Calculated properties

According to HSE06, Ge on Si's site near the interface of SiO2 on Si0.75Ge0.25(001) strained to Si (5.8 Å into the amorphous SiO2 from interface 1, at a site bonded to 4 O) (remark: one site in one model) has a M_tot (spin) for charge state 0 of 0.00 μ_B, a d(Ge–O), shortest bond of the Ge atom, q = 0 of 1.725 Å and an IAO-based partial atomic charge on Ge at total charge 0 of 1.72 e.
According to DD-RSH-CAM, a substitutional Ge impurity at the Te site (Ge_{Te}) in Bi₃SbTe₆ (R-3m, #166) (an ordered alloy, on the 6c site with 3 Bi neighbours at a mean 3.07 Å) (remark: a charge may not be stable; spin-orbit coupling matters here, and is left out; this method missed its lab check) has a charge-state transition level (4+/2−) referenced to the VBM of 0.09 eV and a charge-state transition level (4+/2−) under the CBM of 0.47 eV.
According to r²SCAN+rVV10 with HSE06 band edges, a substitutional Fe impurity at the Mg site (Fe_{Mg}) in MgZnSe₂ (P-4m2, #115) (an ordered alloy, in the growth that favours it most, with chemical potentials relative to the elements of -0.36 eV for Fe and -2.52 eV for Mg) (remark: not checked against measurements) has a formation energy in the +1 charge state with the Fermi level at the valence band maximum of -0.84 eV, a formation energy in the 0 charge state with the Fermi level at the valence band maximum of 0.23 eV, a formation energy in the -1 charge state with the Fermi level at the valence band maximum of 3.12 eV and an E_form (E_F at midgap) of 0.23 eV.
According to r2SCAN, an O atom (bonded to 1 In and 2 Ga at 1.86 to 2.13 Å) in amorphous In-Ga oxide (In:Ga = 1:5) (defect-free, quenched sample 3) (remark: such values missed their lab check; a learned potential made the glass) has a nuclear quadrupole coupling constant C_Q of ¹⁷O of 5.87 MHz and an EFG asymmetry parameter η of 0.25.
At the LAK on r²SCAN geometries level, a Ga atom (bonded to 5 O; 3.67 Å from the defect) at an O vacancy (charge +2; the missing O was bonded to 3 Ga; nearest metals Ga at 1.4 Å, Ga at 2.0 Å, Ga at 2.3 Å, Ga at 2.7 Å and Ga at 3.3 Å) in Ga₂O₃ (amorphous) (remark: such values missed their lab check; a learned potential made the glass) shows a C_Q(⁷¹Ga) of 18.1 MHz.
At the HSE06 level, an O atom (bonded to 1 H at 0.97 Å, 1 Si at 1.70 Å and 1 Hf at 2.21 Å; bonded to the added H; 0.9 Å into the amorphous SiO2 from the interface) at interstitial H (charge +1; 1.7 Å into the amorphous SiO2 from the interface) in a stack of amorphous Hf0.5Zr0.5O2 on amorphous SiO2 (remark: one small model of the interface) shows an O IAO charge (ground state) of -0.79 e.
According to HSE06-D3(BJ)//r²SCAN+rVV10 with a ωB97M-V cluster correction, the etch step (*N)2(*NH)Si(CH3) + HCl(g) → (*N)2(*NH)SiCl + CH4(g) (HCl replacing CH3) on β-Si₃N₄(0001) with surface group densities of 6.0 nm⁻² for NH₂ and 6.0 nm⁻² for NH (1.50 nm² cell) (remark: not checked against measurements; a proton is already shared or passed in the adsorbed state) has a ΔE_ads prior to reaction (< 0 when bound) of -0.93 eV.
At the r²SCAN ΔSCF on r²SCAN+rVV10 geometries level, a C atom (in C5HF6O2; bonded to H and 2 C) of reacted hexafluoroacetylacetone (enol) (split into C5HF6O2 (on In) and H (on O)) on surface-hydroxylated bixbyite-structured In₂O₃(111) bearing 3.4 bridge-bonded OH per nm² (coverage 0.56 per nm²) (remark: its lab check passed, but had no case like this; other products may be lower) shows an E_B(C 1s) (adsorbate-free surface E_vac = 0, calibrated to one experimental line) of 289.38 eV.
According to LAK on r²SCAN geometries, the P6₃mc phase of GaN with 1.39% of its nitrogen atoms replaced by phosphorus (6.1×10²⁰ cm⁻³) (periodic array of neutral dopants, at the undoped r2SCAN lattice, no spin-orbit coupling) (remark: not checked against measurements) has a host-band free-carrier count per dopant of 0.00.
According to HSE06 on r²SCAN geometries, an O atom (bonded to 4 Zn; 2.60 Å from the defect) at an O vacancy holding two H (charge 0; as two H on metals; the missing O was bonded to 2 In and 2 Zn; nearest metals Zn at 2.1 Å, In at 2.3 Å, In at 2.5 Å, In at 3.0 Å and Zn at 3.3 Å) in amorphous indium zinc oxide with an atomic In:Zn ratio of 2:1 (remark: such values missed their lab check; a learned potential made the glass; includes a lasting rearrangement of the glass) has a nuclear quadrupole coupling constant C_Q of ¹⁷O of 2.42 MHz.
At the r²SCAN ΔSCF level, an O atom (bonded to 3 Hf at 2.10 to 2.45 Å and 1 La at 2.29 Å; bonded to the added La; 3.2 Å into the monoclinic HfO2(010) from the electrode's outer plane) at La on Ti's site (1.0 Å outside the electrode's outer plane) in a stack of metal-insulator-metal stack of monoclinic (010) HfO₂ with (001) TiN electrodes (remark: atoms' shifts narrowly missed their lab check; one small model of the interface; the stack has a lower, rebuilt form; includes a wider rearrangement of the stack; the shift's zero is unsure by a few tenths of an eV) shows an O 1s core-level shift relative to the mean binding energy 3 to 5.5 Å from the metal in defect-free monoclinic HfO₂(010) of -0.53 eV.
According to binary-encounter-Bethe (BEB) theory on G0W0 levels//ωB97X-D3(BJ), gaseous Ni(NH3) (name: amminenickel) (remark: not checked against measurements; a ground state's spin is unsure; spin-contaminated) has an electron collisional ionisation rate coefficient in a Maxwellian plasma with kT_e = 2 eV of 2.6e-15 m³/s, an electron collisional ionisation rate coefficient in a Maxwellian plasma with kT_e = 3 eV of 9.4e-15 m³/s, an electron collisional ionisation rate coefficient in a Maxwellian plasma with kT_e = 5 eV of 3.1e-14 m³/s and an electron collisional ionisation rate coefficient in a Maxwellian plasma with kT_e = 10 eV of 9.7e-14 m³/s.
According to r²SCAN+rVV10 on rescaled rev-vdW-DF2 geometries, C absorbed interstitially below the ferromagnetic Ni(111) surface (2.1 C atoms/nm², most stable site 2.15 to 4.3 Å deep) (remark: the same calculation in rev-vdW-DF2 missed its lab check on pure metals) has an absorption energy (C referenced to gas-phase CH₄ − 2 H₂, negative = exothermic) of 2.24 eV and an energy with respect to surface-adsorbed C of -0.12 eV.
According to r²SCAN on HSE06 geometries, a substitutional C impurity at the O site neighboring a substitutional Ga impurity at the Zr site (C_{O}–Ga_{Zr}) in monoclinic zirconium dioxide (charge +2, spin 1/2, on the O site with 3 Zr at a mean 2.09 Å, about C1 symmetry, nucleus: Zr with 6 O at 2.02 to 2.28 Å and 1 C at 2.68 Å, 2.68 Å from the atom with the most spin) (remark: the isotropic part is numerically unsure by about 3 MHz; the isotropic part lacks core polarization; in a test radical the isotropic part was over 25% off the all-electron value) has an isotropic component of the ⁹¹Zr hyperfine tensor of -1.66 MHz.
At the r²SCAN ΔSCF on r²SCAN+rVV10 geometries level, a surface Si atom (bonded to 3 Si, and to Ru of the adsorbate; 3.2 Å below the adsorbate-free surface's top heavy atom) beside reacted RuO4 (split into ORu (on Si) and 3 × O (on Si)) on silicon (100) surface (2×1) whose dimers each carry one hydrogen atom and one NH₂ group, with all the groups on the same side of the row (coverage 0.85 per nm²) (remark: its lab check passed, but had no case like this; other products may be lower) shows an E_B(Si 2p3/2) (adsorbate-free surface E_vac = 0, calibrated to one experimental line) of 102.79 eV, a binding energy offset of the silicon 2p3/2 photoemission peak from the substrate's own peak of -0.46 eV, an initial-state part of BE(Si 2p3/2) − BE(substrate Si 2p3/2) of -0.38 eV and a final-state contribution to the Si 2p3/2 core-level shift relative to the substrate peak of -0.08 eV.
At the HSE06+D3(BJ) level, a selenium vacancy near the interface of h-BN on monolayer WSe₂ (1.6 Å into the monolayer WSe2 from interface 2, at a site bonded to 3 W) (remark: one site in one model; includes a wider rearrangement of the stack; not converged with the cell's size; this method missed its lab check) shows a mass-weighted structural difference between the equilibrium geometries in charge states 0 and -1 of 2.4 amu^½ Å.